Ta2AgF12 in No. 2, freestanding sheet, 1 ML by HSE12s → calculated band gap 0.00 eV
AgInSe2 in No. 166, Au-for-In substitution, 1 of 7 replaced by WC (remark: doubtful: it includes the strain energy of another functional's geometry) → substitution energy 1.74 eV